Simulation summary

Q: What does DD-PBE0 on HSE06 geometries give for Au_Zr in monoclinic O2Zr (charge -2, spin 1/2, about C1 symmetry, nucleus: Zr with 7 O at 2.07 to 2.30 Å, 3.05 Å from the atom with the most spin) (remark: hardly checked against measurements for such a metal; the isotropic part lacks core polarization)?
A: The axial ⁹¹Zr hyperfine coupling b (A∥ = a + 2b) is -0.23 MHz.

Q: What does PBEsol on HSE06 geometries give for C on O's site next to Sr on Hf's site in HfZrO4 (space group Pc) (polar orthorhombic phase, Hf and Zr in alternate (001) planes, charge -1, spin 1/2, on the O site with 2 Hf and 1 Zr at a mean 2.11 Å, about C1 symmetry, nucleus: Zr with 7 O at 2.05 to 2.30 Å, 3.55 Å from the atom with the most spin) (remark: the isotropic part lacks core polarization)?
A: The axial ⁹¹Zr hyperfine coupling b (A∥ = a + 2b) is -1.53 MHz.